First-principles data

Cu6Al6Si11P20Se4 (P1, triclinic) | DFT-HSE06 | theoretical band gap 1.98 eV
ordered NaInBiSb2.5As0.5 (Pmn21, orthorhombic) | Boltzmann equation in r2SCAN | share of the lattice thermal conductivity that is tunnelling between modes at 300 K by the Boltzmann equation in r2SCAN 14.44 % | ratio of the best direction's lattice thermal conductivity to the worst's at 300 K by the Boltzmann equation in r2SCAN 4.21 | lattice thermal conductivity in its worst direction at 300 K by the Boltzmann equation in r2SCAN 0.34 W/(m K) | mean width of the phonons, as a share of their frequency, at 300 K by the Boltzmann equation in r2SCAN 4.58 % | mean lattice thermal conductivity at 300 K by the Boltzmann equation in r2SCAN 0.71 W/(m K)
Zn3CrN4 (110) surface (Pmn21, orthorhombic), no spin | DFT-r2SCAN | surface energy 1.09 J/m²
K2(CO2)(C2O4) (C2/c) | DFT-HSE06 | theoretical band gap 5.41 eV
W3Al (Fm-3m, cubic) | r2SCAN, from the Fermi surface | mean plasma frequency 5.82 eV
La2(N3)NF2 (C2/m, monoclinic) | r2SCANh, of the electrons alone, at long wavelengths | birefringence 0.382 | refractive index 1.863
nickel tantalate (Pbcn, orthorhombic) | r2SCAN+U (remark: the magnetic order is undecided) | magnetic moment 0.22 μB per atom
ordered K0.25Na0.75TaSi2O7 (P1, triclinic) | DFT-HSE06 | theoretical least direct gap 6.00 eV | theoretical band gap with spin-orbit coupling 5.91 eV
CaPdO2 (C2/m) | DFT-r2SCAN | shear modulus 57 GPa | Young's modulus 148 GPa
KBaTiNbO6 (R3m, rhombohedral) | DFT-r2SCAN | electronic permittivity 5.11 | lowest optical vibration at Γ 147 cm⁻¹ | highest vibration at Γ, with the longitudinal shift 839 cm⁻¹ | mean frequency of the polar vibrations 218 cm⁻¹
MgSb2 (I4122), temperature: 300 | Boltzmann equation in PET-MAD, on a structure that the potential relaxed and DFT didn't | share of the lattice thermal conductivity that is tunnelling between modes at 300 K by the Boltzmann equation in a learned potential 1.12 % | share of the heat-carrying phonons' scattering that is by four-phonon collisions at 300 K by the Boltzmann equation in a learned potential 10.5 % | free path beyond which half of the heat is carried at 300 K by the Boltzmann equation in a learned potential 66.5 nm | lattice thermal conductivity along a at 300 K by the Boltzmann equation in a learned potential 3.44 W/(m K) | lattice thermal conductivity along b at 300 K by the Boltzmann equation in a learned potential 3.44 W/(m K) | lattice thermal conductivity along c at 300 K by the Boltzmann equation in a learned potential 4.75 W/(m K)
RbCuHfTe3 (Cmcm, orthorhombic) | DFT-HSE06 | theoretical least direct gap 0.32 eV